Computed values

compound, space group, system, method, remark, result
BiVN2F2, Cmmm, +6.75% shear strain between [001] and [100], PBE, -, average nearest-neighbor distance 1.993 angstrom; shortest F–neighbor distance in the first coordination shell 2.113 angstrom; longest F–X distance (X = first-shell neighbor) 2.113 angstrom
monoclinic InSc₆YN₈, #12, -1.5% biaxial strain in the (001) plane, PBEsol, -, longest Y–X distance (X = first-shell neighbor) 2.329 angstrom; out-of-plane strain ε⊥ for the (001) orientation 0.893 %
tetragonal AlCu₂Hf, #99, -, PET-OMat-S (machine-learned potential), without LO-TO splitting, highest-frequency Γ mode without LO–TO splitting 278 1/cm
trigonal Cd₂PbSe₃, #164, -, PET-MAD-S 1.6 (machine-learned potential), -, single-crystal elastic constant C44 30.79 GPa; νH 0.304; longitudinal sound speed in the polycrystalline material 3.581 km s⁻¹; polycrystalline transverse sound velocity 1.901 km s⁻¹; ΘD (elastic) 216.4 K
rhombohedral ordered AlP₀.₅As₀.₅, #160, +3% uniaxial strain along [0001], GW (G₀W₀@PBE), -, computed electronic band gap 1.96 eV
rhombohedral In₂Ag, #160, -, vdW-DF-cx, -, average DOS within approximately ±0.2 eV of the Fermi level 0.395 states/eV per atom; mean Fermi velocity ⟨vF⟩ 9.601 10⁵ m/s
Ga4Al2N3P3, P3m1, -1% biaxial strain in the (0001) plane, PBEsol, -, a-axis length 3.445 angstrom; length of lattice vector c 17.40 angstrom; density ρ 4.343 g cm⁻³; average nearest-neighbor distance 2.057 angstrom; shortest Al–neighbor distance in the first coordination shell 1.889 angstrom; longest Al–X distance (X = first-shell neighbor) 2.047 angstrom
orthorhombic ordered Si₀.₅Ge₀.₅, #51, -1% biaxial strain in the (001) plane, PBE, -, longest Si–X distance (X = first-shell neighbor) 2.413 angstrom; out-of-plane strain ε⊥ for the (001) orientation 0.720 %